Calculated properties

crystal  symmetry  case  theory  work function [eV]  measured
(001) α-TiO surface  C2/m  O-terminated, with TiO beneath  r²SCAN  3.97  TiO (phase not stated): work function = 4.7 eV (photoemission spectroscopy)